| Compound | Case | Functional | Remark | C-Ga distance at the transition state (a bond that the reaction forms) [Å] | Al-P distance at the transition state (a bond that the reaction forms) [Å] | Al-C distance at the transition state (a bond that the reaction breaks) [Å] |
|---|---|---|---|---|---|---|
| otherwise clean GaP(110) | reaction Al(CH3)2* → AlCH3* + CH3* (decomposition of an adsorbed fragment; the group's CH3 moves to a surface Ga atom that is bonded to its site, and its Al atom bonds to a surface P atom that is two bonds from its site) at two bonded surface atoms (Ga-CH3 and P-Al(CH3)2), 1.25 nm² cell | r2SCAN+rVV10 | the surface rearranged as it relaxed | 2.02 | 2.38 | 2.71 |